Calculated properties

| Compound | Symmetry | Case | Method | Remark | Result |
|---|---|---|---|---|---|
| ZrN | Fm-3m | free-standing 2.98 nm thick (100) film, 13 atomic layers, 300 K, current along [011], by projection on atomic spheres | r²SCAN | - | relative contribution of atomic layer 7 from the top (zirconium and nitrogen) to the ballistic conductance 7.8 % |
| wurtzite aluminum nitride | P6_3mc | Hf substitutional on Al paired with an O substitutional on N, charge +1, spin 1/2, about C1 symmetry, nucleus: Al with 4 N at 1.88 to 1.90 Å, 5.28 Å from the atom with the most spin | DD-PBE0 on HSE06 geometries | - | ²⁷Al nuclear quadrupole coupling constant (NQCC) -1.78 MHz; Voronoi spin population of the atom 0.010 electrons |
| zirconia | P2_1/c | baddeleyite structure, axes a < b < c, β = 99°, in tension along [001], other stresses relaxed | r²SCAN | - | energy relative to the unstrained structure at 8.1% tensile strain 51.3 meV/atom |
| OsAl intermetallic | Pm-3m | Ru diffusion via vacancies, on Os's site, paired with a vacancy of Os | optB86b-vdW on r2SCAN geometries | not checked against measurements; an upper bound; activation energies built on it missed their lab check | 3D migration barrier 2.78 eV; highest saddle-point energy for solute jumps, relative to the most stable solute–vacancy pair 2.38 eV |
| amorphous SiO2 with 4.1 OH groups per square nanometer | - | reaction O-H* + O-Fe(iPr-amd)* → (O)2Fe* + HiPr-amd (later ligand exchange; following O-H* + Fe(iPr-amd)2 → O-Fe(iPr-amd)* + HiPr-amd; the grafted Fe is bonded to one O of the surface; iPr-amd = N,N'-diisopropylacetamidinato), 1.45 nm² cell | r2SCAN+rVV10 | may be largely strain; one patch of a glass that a learned potential made | d_Fe-O (new bond, final state) 1.83 Å |
| alpha-alumina | R-3c | C substitutional on Al paired with a Ca substitutional on Al, charge +1, spin 1/2, about C1 symmetry, nucleus: Al with 6 O at 1.84 to 1.97 Å, 3.85 Å from the atom with the most spin | r2SCAN on HSE06 geometries | a lower, rearranged state exists; the sign means little, as η is near 1 | ²⁷Al nuclear quadrupole coupling constant (NQCC) 1.90 MHz |
| amorphous form of In2O3 | - | O atom (bonded to 4 In; 3.86 Å from the defect) at interstitial H (charge +1; as a hydroxyl; nearest metals In at 2.4 Å, In at 2.4 Å, In at 2.5 Å, In at 2.7 Å and In at 3.5 Å) | HSE06 on r2SCAN geometries | such values missed their lab check; a learned potential made the glass; the structure isn't a minimum in HSE06 | C_Q (e²qQ/h) of ¹⁷O 3.76 MHz |
| gaseous Co(SiCl3)(CO)2 | - | name: dicarbonyl(trichlorosilyl)cobalt | binary-encounter-Bethe (BEB) theory on G0W0 levels//ωB97X-D3(BJ) | not checked against measurements; a ground state's spin is unsure | total electron ionization cross section at 70 eV 22.0 Å²; total electron ionization cross section at 100 eV 22.0 Å²; total electron ionization cross section at 200 eV 18.3 Å²; total electron ionization cross section at 500 eV 11.2 Å²; total electron ionization cross section at 1000 eV 6.97 Å² |
| Ge-doped GaSb (F-43m, 6.25% of Sb sites substituted, 1.1×10²¹ cm⁻³) | - | periodic array of neutral dopants, at the undoped r2SCAN+rVV10 lattice, no spin-orbit coupling | TASK on r2SCAN geometries | the same calculation in HSE06 missed its lab check | shift of the absorption edge to higher energy 0.667 eV; m*_h,opt 0.335 m_e; intraband plasma frequency 2.13 eV |
| amorphous Hf2Si2O5N2 network | - | reaction Si-O + H2 → Si-H + H-O of one molecule with one Si-O bond, at one 1.59 Å bond picked as typical, with the attacked Si bonded to 2 O and 2 N, and the leaving O to 1 Si and 1 Hf at an angle of 171° to the bond | r2SCAN on r2SCAN+rVV10 geometries | not checked against measurements; a learned potential made the glass; the search is unsure in glasses with a metal | E(pre-reaction complex) − E(empty glass) − E(free molecule) -0.17 eV |
| GaAl7N8 | Cm | Se on N's site, an ordered alloy, on the 4b site with 3 Al + 1 Ga neighbours at a mean 1.90 Å | DD-RSH-CAM | - | nearest-neighbour distance d_NN of Se (neighbour: Al), charge +1 2.27 Å; Se dopant offset from the lattice site at q = +1 0.07 Å; nearest-neighbour distance d_NN of Se (neighbour: Al), charge 0 2.28 Å; Se dopant offset from the lattice site at q = 0 0.16 Å; nearest-neighbour distance d_NN of Se (neighbour: Al), charge -1 2.28 Å; Se dopant offset from the lattice site at q = -1 0.22 Å |
| ligand-exchange pathway from In(C2H5)F2 + Zn(C2H5)2 to In(C2H5)2F + Zn(C2H5)F in the gas phase | - | - | CCSD(T)//ωB97X-D3(BJ) | not checked against measurements | ΔH of reaction at 298 K -31.1 kJ mol⁻¹ |
| wurtzite gallium nitride | P6_3mc | K substitutional on Ga, charge 0, spin 1, about Cs symmetry, nucleus: Ga with 4 N at 1.93 to 1.94 Å, 1.94 Å from the atom with the most spin, mean of 2 alike | r2SCAN on HSE06 geometries | the isotropic part lacks core polarization; in a test radical the isotropic part was over 25% off the all-electron value | isotropic hyperfine parameter a(⁶⁹Ga) -45.7 MHz; axial hyperfine coupling constant b of ⁶⁹Ga (with A∥ = a + 2b) -0.82 MHz |
| amorphous In-Ga-Zn oxide (In:Ga:Zn = 3:2:1) | - | O atom (bonded to 1 In and 2 Ga; 2.75 Å from the defect) at an O vacancy holding one H (charge +1; as H on metal; the missing O was bonded to 2 In and 2 Ga; nearest metals Ga at 1.8 Å, Ga at 2.1 Å, In at 2.5 Å, In at 2.6 Å and In at 3.6 Å) | r²SCAN | such values missed their lab check; a learned potential made the glass | C_Q (e²qQ/h) of ¹⁷O 3.99 MHz; asymmetry parameter η of the electric field gradient tensor 0.70 |
| hydroxylated monoclinic HfO2(001), with 7.6 bridging OH per nm² | - | O atom (in C4H13HfN2O; bonded to H and Hf, and to Hf of the surface) of the adsorbed product of the step O-Hf(NMe2)3* + H2O → O-Hf(NMe2)2(OH)* + HNMe2 (earlier: Hf(NMe2)4 binds at O-H and loses NMe2 as HNMe2), coverage 0.95 per nm² | r2SCAN ΔSCF on r2SCAN+rVV10 geometries | its lab check passed, but had no case like this; the product may have lower forms | BE(O 1s) relative to E_vac of the surface prior to adsorption (single-line experimental calibration) 536.93 eV; O 1s CLS relative to the substrate component 1.63 eV; initial-state O 1s chemical shift referenced to the substrate signal 0.53 eV; final-state component of the O 1s CLS (referenced to the substrate line) 1.10 eV |
| nickel monosilicide | Pnma | Bi diffusion via vacancies, on Si's site, paired with a vacancy of Si, axes b < a < c | r²SCAN | not checked against measurements; activation energies built on it missed their lab check | migration barrier E_m (∥ [010]) 1.48 eV; E_m (3D), upper bound 1.95 eV; highest saddle-point energy for solute jumps, relative to the most stable solute–vacancy pair 0.58 eV |
| SrF2 | Fm-3m | fluorite-type structure, in shear on (111) along [11-2], other stresses relaxed | r²SCAN | - | energy increase ΔE relative to the unsheared crystal at 1.4% shear strain 0.4 meV/atom; energy increase ΔE relative to the unsheared crystal at 3.5% shear strain 2.3 meV/atom; energy increase ΔE relative to the unsheared crystal at 7% shear strain 9.2 meV/atom; energy increase ΔE relative to the unsheared crystal at 10.5% shear strain 20.8 meV/atom; energy increase ΔE relative to the unsheared crystal at 14% shear strain 37.1 meV/atom; energy increase ΔE relative to the unsheared crystal at 17.5% shear strain 58.0 meV/atom |
| gas-phase ion-pair formation e⁻ + ReO2(NMe2) → ReO2⁻ + NMe2⁺ (rearranged) + e⁻ | - | - | PBE0-D3(BJ)//ωB97X-D3(BJ) | not checked against measurements | thermochemical threshold at 0 K 7.85 eV |
| amorphous In-Ga-Zn-O (In:Ga:Zn = 3:1:1) | - | defect-free, quenched sample 5 | r2SCAN ΔSCF | such values missed their lab check; a learned potential made the glass | change in the mean O 1s − In 3d binding energy difference relative to crystalline In2O3 0.05 eV; shift in the mean binding-energy separation (O 1s minus Ga 2p) with respect to crystalline β-Ga2O3 -0.40 eV; change in the mean O 1s − Zn 2p binding energy difference relative to crystalline ZnO -0.52 eV |
| amorphous In-Ga-Zn oxide (In:Ga:Zn = 3:1:2) | - | Zn atom (neighbours O at 2.01, 2.08, 2.11, 2.13, 2.18 and 2.43 Å; nearest metal Ga at 2.77 Å; 3.75 Å from the defect) at an O vacancy (charge +2; the missing O was bonded to 3 In; nearest metals In at 2.5 Å, In at 2.6 Å, In at 3.0 Å, Zn at 3.2 Å and Zn at 3.4 Å) | r²SCAN | not checked against measurements; a learned potential made the glass; without the cell's charged background, about 0.2 eV higher per unit of positive charge; with the core hole its sign may differ | initial-state Zn 1s core-level binding energy shift relative to the Zn average in the defect-free film -0.23 eV; defect-induced initial-state shift in the Zn 1s binding energy of the same atom -0.30 eV |
| the reaction SiHOC(CF3)(CHC(CF3)(O))* → SiOC(CF3)(CHC(CF3)(O))* + H* on Cu(111) | - | - | RPBE//rev-vdW-DF2 | a lower path, on which other bonds change too, may exist | transition-state energy relative to the adsorbed reactant 0.53 eV |
| anatase TiO2 supercell of 16 formula units with 1 Nd and 1 Ta substituting for Ti | - | lowest arrangement found, stress-free, space group Pm, the ideal anatase cell's axes a ≤ b | DFT-LDA | the same calculation in PBEsol on the r2SCAN+rVV10 structure missed its lab check | aa component of the electronic dielectric tensor 6.40; clamped-ion permittivity along the b axis 6.45; clamped-ion dielectric constant in the c direction 5.81 |
| Si0.5Ge0.5(100)-(2×1), with one Cl on each dimer atom | - | etch step (*Ge)2SiCl2 + H(g) → (*Ge)SiHCl2 + *Ge• (H• breaking the Si-Ge back bond, from the Si side; once the site has reacted with 1 Cl2), at a site with one Si that starts bonded to Cl at 2.03, Cl at 2.09, Ge at 2.37 and Ge at 2.43 Å, whose 2.43 Å bond breaks, 1.22 nm² cell | r2SCAN+rVV10 | not checked against measurements; includes the strain of a crowded layer; one random arrangement of the alloy | energy of adsorption before reaction (negative = favourable) -0.07 eV; relative energy of the product (separated reactants = 0) -1.67 eV; reaction energy from separated reactants to product at the most favorable site found -2.35 eV |
| amorphous In-Ga-Zn-O (In:Ga:Zn = 5:1:3) | - | In atom (neighbours O at 2.09, 2.18, 2.27, 2.28 and 2.38 Å; H at 1.79 Å; nearest metal Zn at 2.95 Å; 1.79 Å from the defect) at an O vacancy with one H 3.0 Å away (charge -1; as H on metal; the missing O was bonded to 1 Ga and 2 Zn; the metals nearest to the vacant site are Ga at 1.6 Å, Zn at 1.7 Å, Zn at 2.0 Å, Zn at 3.0 Å and Zn at 3.2 Å) | LAK on r2SCAN geometries | such values missed their lab check, which had only other elements; a learned potential made the glass; it may ionize in a larger cell; metals trap two of the electrons, and in HSE06 such forms are almost never as stable as charge +1 | nuclear quadrupole interaction constant C_Q(¹¹⁵In) -335 MHz; asymmetry parameter η of the electric field gradient tensor 0.59 |
| PtCl2(CO)2 on PtSi(011) (axes b < a < c), Si termination, precovered with 17.7 Pt per nm² | - | 1.58 nm² cell | rev-vdW-DF2 | the surface itself rearranges; an adsorbed state may be short-lived | net charge of the adsorbed species by Bader analysis -0.46 e; ΔΦ (after minus before adsorption) 0.34 eV; largest harmonic frequency of the adsorbed species 1878 cm-1 |
| bare W(110) slab | - | C atom (in C2H6N; bonded to 3 H and N; one of 2 alike) of the adsorbed product of the step Hf(NMe2)4 → Hf(NMe2)3* + NMe2*, coverage 0.88 per nm² | RPBE ΔSCF on r2SCAN+rVV10 geometries | not checked against measurements; the product may have lower forms | core-level C 1s binding-energy shift (relative to C bonded to 3 H and N in gaseous Hf(NMe2)4, a mean over 8 such atoms, after adding the adsorbate-free surface's work function) -0.85 eV |
| N vacancy with added H near the SiO2/GaN(1-100) interface | - | 0.5 Å into the GaN from interface 1 | HSE | one site in one model; the defect moves or rebonds away from this site; includes a wider rearrangement of the stack; its depth differs with its charge; not checked against measurements | defect passivation energy with a reservoir of H2 molecules and a mid-gap Fermi level in GaN (negative for an exothermic reaction) -0.37 eV |
| reaction HMe-amd* → Me-amd* + H* on Al-terminated NiAl(100) | - | HMe-amd: N,N'-dimethylacetamidine, Me-amd: N,N'-dimethylacetamidinate | rev-vdW-DF2 | - | length of the breaking N-H bond in the transition state 1.56 Å; imaginary frequency of the transition state (magnitude, rigid slab) 1315 cm-1; net atomic Bader charges summed over the adsorbate in the transition state -2.40 e; zero-point energy contribution to the forward activation barrier -0.25 eV |
| β-Si3N4(0001) surface terminated with 6.0 NH2 and 6.0 NH per nm² | - | band of the twist of NH2 bonded to Hf and Si (mixed with the wag of NH2 bonded to Hf and Si; 2 modes per cell) at the reacting site before the step N-HfCl3* + N2H4 → N-HfCl2(NHNH2)* + HCl (earlier: HfCl4 binds at N-H and loses Cl as HCl), 1.5 nm² cell | GGA-PBEsol | such values missed their lab check in r2SCAN+rVV10 | intensity-weighted average harmonic wavenumber 946 cm-1 |
| gaseous InH3(CO) | - | name: carbonyltrihydridoindium | G0W0@ωB97X-D3(BJ)//ωB97X-D3(BJ) | not checked against measurements | IE of occupied level 2, numbered from the top with degenerate levels merged 13.5 eV; IE of occupied level 3, numbered from the top with degenerate levels merged 16.2 eV; IE of occupied level 4, numbered from the top with degenerate levels merged 17.9 eV; IE of occupied level 5, numbered from the top with degenerate levels merged 20.7 eV; IE of occupied level 6, numbered from the top with degenerate levels merged 24.2 eV; IE of occupied level 7, numbered from the top with degenerate levels merged 36.9 eV |
| diamond-cubic germanium | Fd-3m | Te on a lattice site, neutral, 1e20 defects/cm³ | HSE06 (partly with r2SCAN force constants) + T-matrix and Boltzmann transport | the same calculation in r2SCAN missed its lab check; from a small supercell, whose images affect the defect strongly; the force constants are rough | κ_lat at 300 K with the defects modeled as pure mass disorder 56.1 W/m·K; lattice thermal conductivity κ_L at 300 K including only the force-constant perturbation of the defect 43.4 W/m·K |
| 8-formula-unit BaZrO3 perovskite supercell with 6 Hf substituted for Zr | - | one quasi-random cell, stress-free, space group P4/mmm | r2SCAN+rVV10 | not checked against measurements | average length of the bonds to barium 2.950 Å; shortest Ba–ligand distance 2.945 Å; ECoN(Ba) 12.0; maximum deviation of barium from its ideal crystallographic position 0.01 Å; average length of the bonds to hafnium 2.084 Å; shortest Hf–ligand distance 2.076 Å |